Simulation summary

compound; case; method; remark; Δφ_Bn, doped minus clean interface [eV]
Sn in place of Ga at the interface of Pd(001) on GaAs(001); 1.56×10¹⁴ per cm²; HSE06 hybrid DFT; "a coarse k-mesh; a lone dopant may differ; an idealized interface; the same calculation in r2SCAN failed its lab check on Si and Ge"; 0.01